Formula & Case & Method & Remark & Initial-state Bader charge of C (no core hole) [e] & Bader charge of C with the core hole (hole charge included) [e] & Bader electrons gained by the adsorbate upon core-hole creation (overestimates the charge transfer) \\
\hline
bare, distorted (100) surface of cubic TaN & C atom (bonded to H and 2 C, and to Ta of the surface) of intact adsorbed Pt(MeCp)Me3, adsorbate coverage of 0.65 per nm² & r²SCAN on r²SCAN+rVV10 geometries & the thin slab distorts; the surface is metastable, as it has a lower form; partly dissociated, with a bond stretched by over 18% & -0.23 & -1.24 & 0.54 \\